Calculated properties

r2SCAN run on ordered Sc0.2Al0.4Ga0.4N (I-4m2), ordered Imm2 structure with 0% unlike-atom pairs finished: energy difference ΔE with respect to the Imm2 arrangement having 40% dissimilar-atom pairs = 0.745 meV per atom
HSE06 run on Cd4ZnSe3STe (C2), C2 order with 40% unlike pairs finished: energy difference ΔE with respect to the Imm2 arrangement having 40% dissimilar-atom pairs = -0.275 meV per atom